{"formula": "SiOCH, modeled as methylated amorphous SiO2 with 2.8 Si-CH3 and 1.4 OH per nm²", "case": "reaction [C5H8O2]H* + RuO4 → [C5H8O2]ORuO2(OH)* at a full inhibitor layer of pivalic acid (bound by tBuCOOH + OH* → C5H9O2* + H2O; 0.7 per nm²), 1.45 nm² cell, gas at 10 Pa", "xc": "transition-state theory on r2SCAN+rVV10", "remark": "not checked against measurements; one patch of a glass that a learned potential made; the slab may have a lower form; with estimated vibrations", "log10(r_net / s⁻¹) per site at 150 °C, competing reactions neglected": -7.0, "log10(r_net / s⁻¹) per site at 250 °C, competing reactions neglected": -5.6, "log10(r_net / s⁻¹) per site at 350 °C, competing reactions neglected": -4.7}
{"formula": "pristine Ru(0001)", "case": "reaction HfCp(NMe2)3 → C11H22HfN3* + H* (by C-H scission; HfCp(NMe2)3 = (cyclopentadienyl)tris(dimethylamido)hafnium) at a full inhibitor layer of 3-hexyne (bound by hexyne → C6H9* + ½ H2; 3.2 per nm²), 1.57 nm² cell, gas at 10 Pa", "xc": "transition-state theory on optB88-vdW//r2SCAN+rVV10", "remark": "not checked against measurements; a product has no bond to the surface, and might desorb; assumes that the H is carried off; with estimated vibrations", "log10(r_net / s⁻¹) per site at 150 °C, competing reactions neglected": -17.5, "log10(r_net / s⁻¹) per site at 250 °C, competing reactions neglected": -15.5, "log10(r_net / s⁻¹) per site at 350 °C, competing reactions neglected": -14.1}
{"formula": "β-phase Si3N4(0001) covered by 6.0 OH and 6.0 NH per nm²", "case": "reaction O-H* + Hf(NMe2)4 → O-Hf(NMe2)3* + HNMe2 (Hf(NMe2)4 = tetrakis(dimethylamido)hafnium) at a full inhibitor layer of bis(dimethylamino)dimethylsilane (bound by SiMe2(NMe2)2 + H* → SiC4H12N* + C2H7N; 2.0 per nm²), 1.50 nm² cell, gas at 10 Pa", "xc": "transition-state theory on r2SCAN+rVV10", "remark": "not checked against measurements; a higher saddle may lie on the way; from a constrained structure, not a true saddle; the separated products may be too high; the slab has a lower form; with estimated vibrations", "log10(r_net / s⁻¹) per site at 150 °C, competing reactions neglected": -22.9, "log10(r_net / s⁻¹) per site at 250 °C, competing reactions neglected": -19.1, "log10(r_net / s⁻¹) per site at 350 °C, competing reactions neglected": -16.5}
{"formula": "pristine W(110)", "case": "reaction Mo(NtBu)2(NMe2)2 → Mo(NtBu)2(NMe2)* + NMe2* (Mo(NtBu)2(NMe2)2 = bis(tert-butylimido)bis(dimethylamido)molybdenum) at a full inhibitor layer of acetylacetone (enol) (bound by Hacac → C5H7O2* + ½ H2; 2.7 per nm²), less one molecule per cell,, 1.48 nm² cell, gas at 10 Pa", "xc": "transition-state theory on rev-vdW-DF2//r2SCAN+rVV10", "remark": "not checked against measurements; a product has no bond to the surface, and might desorb; its electronic state is in doubt; the product can fall back, so it assumes a further step that takes 1 s; with estimated vibrations", "log10(r_net / s⁻¹) per site at 150 °C, competing reactions neglected": -16.8, "log10(r_net / s⁻¹) per site at 250 °C, competing reactions neglected": -17.4, "log10(r_net / s⁻¹) per site at 350 °C, competing reactions neglected": -17.7}
{"formula": "bare TiN(100)", "case": "reaction MoO2Cl2 → MoO2Cl* + Cl* at a full inhibitor layer of benzenethiol (bound by PhSH → C6H5S* + ½ H2; 2.8 per nm²), 1.78 nm² cell, gas at 10 Pa", "xc": "transition-state theory on r2SCAN+rVV10", "remark": "not checked against measurements; from a constrained structure, not a true saddle; the inhibitors move aside, over an unknown barrier; the product can fall back, so it assumes a further step that takes 1 s; with estimated vibrations", "log10(r_net / s⁻¹) per site at 250 °C, competing reactions neglected": 4.2, "log10(r_net / s⁻¹) per site at 400 °C, competing reactions neglected": 3.9, "log10(r_net / s⁻¹) per site at 550 °C, competing reactions neglected": 1.0}
{"formula": "pristine Cu(111)", "case": "reaction MoCp2H2 → MoH2(C5H5)* + C5H5* (MoCp2H2 = bis(cyclopentadienyl)dihydridomolybdenum), 0.88 nm² cell, gas at 10 Pa", "xc": "transition-state theory on optB88-vdW//r2SCAN+rVV10", "remark": "r2SCAN+rVV10 missed its lab check on sticking probabilities; a higher saddle may lie on the way; the product can fall back, so it assumes a further step that takes 1 s; the saddle covers only part of the step; with estimated vibrations", "log10(r_net / s⁻¹) per site at 150 °C, competing reactions neglected": -5.7, "log10(r_net / s⁻¹) per site at 250 °C, competing reactions neglected": -6.2, "log10(r_net / s⁻¹) per site at 350 °C, competing reactions neglected": -7.4, "log10(r_net / s⁻¹) per site at 450 °C, competing reactions neglected": -8.2}
{"formula": "amorphous Al2O3 with 7.2 OH per nm²", "case": "reaction O-H* + MoOCl4 → O-MoOCl3* + HCl at a full inhibitor layer of butylphosphonic acid (bound by BuPO3H2 + OH* → PC4H10O3* + H2O; 5.4 per nm²), 1.11 nm² cell, gas at 10 Pa", "xc": "transition-state theory on HSE06-D3(BJ)//r2SCAN+rVV10", "remark": "not checked against measurements; from a constrained structure, not a true saddle; one patch of a glass that a learned potential made; the final products' energy is unknown; the reference layer relaxed to a lower form; the slab has a lower form; with estimated vibrations", "log10(r_net / s⁻¹) per site at 250 °C, competing reactions neglected": -84.2, "log10(r_net / s⁻¹) per site at 400 °C, competing reactions neglected": -65.6, "log10(r_net / s⁻¹) per site at 550 °C, competing reactions neglected": -53.7}
{"formula": "non-crystalline HfO2 with 6.7 surface OH groups per square nanometer", "case": "reaction OH* + PhCOOH → C7H5O2* + H2O (PhCOOH = benzoic acid), 1.19 nm² cell, gas at 10 Pa", "xc": "transition-state theory on HSE06-D3(BJ)//r2SCAN+rVV10", "remark": "r2SCAN+rVV10 missed its lab check on sticking probabilities; no saddle was found; one patch of a glass that a learned potential made; other bonds change too; the product can fall back, so it assumes a further step that takes 1 s; with estimated vibrations", "log10(r_net / s⁻¹) per site at 150 °C, competing reactions neglected": -1.4, "log10(r_net / s⁻¹) per site at 250 °C, competing reactions neglected": -0.8, "log10(r_net / s⁻¹) per site at 350 °C, competing reactions neglected": 1.3, "log10(r_net / s⁻¹) per site at 450 °C, competing reactions neglected": 1.5}